DFT results

Calculations on Na substituting for Bi in SrBi2O6 (space group P-31m) (1 in 6) with TASK yield a net spin moment of the cell of 4 μB and a largest spin moment on one atom of 0.561 μB.
Calculations on an In substitutional on Ti in trigonal SnTi<sub>2</sub>O<sub>6</sub> (space group P-31m, trigonal) (1 out of 6) with DFT (LDA) (remark: doubtful: the k-mesh, or the interpolation on it, may be too coarse) yield a net spin moment of the cell of 0.926 μB and a largest spin moment on one atom of 0.078 μB.
With DFT-HSE06, we obtain for neutral interstitial F in rhombohedral PtNiSr<sub>3</sub>O<sub>6</sub> (space group R-3c, rhombohedral) (44-atom simulation cell) a net spin moment of the cell of 9 μB and a largest spin moment on one atom of 1.735 μB.
Calculations on a neutral Pt vacancy defect (next to 1 Mn and 11 Pt) in tetragonal Pt<sub>8</sub>Mn (space group I4/mmm, tetragonal) (27-atom simulation cell) with DFT-PBEsol (remark: doubtful) yield a net spin moment of the cell of 11.33 μB.
Calculations on a neutral P vacancy defect (site 2 of 3) in orthorhombic ordered InP<sub>0.5</sub>As<sub>0.5</sub> (space group Pmm2, orthorhombic) (32-atom simulation cell) with optB88-vdW (remark: doubtful) yield a net spin moment of the cell of 0.003 μB and a largest spin moment on one atom of 0.000 μB.
Calculations on an Au substitutional on Si (6-fold site) in benitoite-type BaSi<sub>4</sub>O<sub>9</sub> (1 out of 8) with PBEsol+U yield a net spin moment of the cell of 1 μB and a largest spin moment on one atom of 0.389 μB.
Calculations on a Mo substitutional on Nb in cation-ordered rock-salt NbLi<sub>3</sub>O<sub>4</sub> (1 out of 4) with DFT-PBEsol yield a net spin moment of the cell of 1 μB and a largest spin moment on one atom of 0.500 μB.
Calculations on a N substitutional on O (site 3 of 4) in monoclinic ZrSrGe<sub>2</sub>O<sub>7</sub> (space group C2, monoclinic) (1 out of 21) with BLYP yield a net spin moment of the cell of 1 μB and a largest spin moment on one atom of 0.559 μB.